formula, symmetry, system, theory, WF [eV], measured
IrCo3, P-6m2, "(11-20) surface, 6.4 Å film", GGA-PBEsol, 4.65, -
YRh2Zn4, #136, "(100) surface, 14.7 Å slab", r²SCAN, 4.11, -
ZrAuCu, #187, "(11-20) surface, 11.2 Å slab", HISS, 4.28, -
2H-silver, -, "(10-11) surface, 10.9 Å slab", BLYP, 3.92, Ag (Fm-3m): work function 4.52 eV
ZrPtGa2, #62, "(001) surface, 19.7 Å slab", vdW-DF3-opt2, 4.16, -
CuP4, #14, "(010) surface, 9.7 Å slab", GGA-PBEsol, 4.98, -
CaHf2Ir2, I4/mmm, "(100) surface, 4.4 Å film", EV93, 2.83, -
Ti4Al5, #139, "(110) surface, 18.3 Å slab", HSE, 4.49, -